| Compound | Symmetry | Method | Result |
|---|---|---|---|
| Y₃Mg₃Pd₂Ag | P6̄2m, no. 189 | DFT-r2SCAN | resistivity–mean free path product along the worst axis 25.6 ×10⁻¹⁶ Ω m² |
| Y₃AuN | Pm3̄m, no. 221 | DFT-r2SCAN | mean Bader charge on yttrium atoms 1.62 e; mean Bader charge on gold atoms -2.81 e; mean Bader charge on nitrogen atoms -2.07 e |
| In₂TiF₈ | C2/m, no. 12 | r2SCAN+U+rVV10 | effective mass of electrons along the crystallographic a axis 0.60 mₑ; electron effective mass perpendicular to the ab plane 1.1 mₑ; electron effective mass along b 1.2 mₑ |
| Ba₆SnTe₃I₂ | C2/m, no. 12 | r2SCAN+rVV10 | shortest Ba–Sn bond length 3.43 Å; shortest Ba–Te bond length 3.45 Å; shortest Ba–I bond length 3.62 Å |